First-principles data

crystal & functional & remark & top optical phonon [cm-1] \\
\hline
CuAu-I ordered In$_{0.5}$Ga$_{0.5}$As & r2SCAN & without LO-TO splitting & 243 \\